First-principles data

With PET-OMAD-S (machine-learned potential), we obtain for a (100) slab of orthorhombic Nb2AsP (Imm2) (5.0 Å thin film) a surface energy σ of 2.57 J/m².
With PBE, we obtain for a (111) slab of vacancy-ordered double perovskite cesium chlorostannate (6.2 Å thin film) a mean NN distance of 2.739 Å, a geometric slab thickness excluding atomic radii of 2.849 Å and a shortest interatomic distance d_min of 2.484 Å.